Formula, Space group, Case, Theory, Remark, Result
Mn3Rh, Pm-3m, +2.25% equibiaxial strain in (001), PBEsol, doubtful, density 9.383 g/cm³; mean distance to the nearest neighbour 2.554 Å; shortest distance from Mn to its first shell of neighbours 2.554 Å; longest distance from Mn to its first shell of neighbours 2.568 Å; strain normal to the (001) plane 1.126 %
Ba2La2Ag2SeS5, Cm, -, DD-RSH-CAM, -, theoretical smallest direct gap 2.635 eV
In2Al2N3P, Cm, uniaxial strain ∥ [001]: +1.5%, PBEsol, -, "energy relative to the unstrained cell 1.620 meV/atom; uniaxial stress, positive in tension 2.322 GPa"
Rb2KTlI4, P2/m, -, SevenNet-0+D3(BJ) (machine-learned potential), -, formation energy -1.56 eV per atom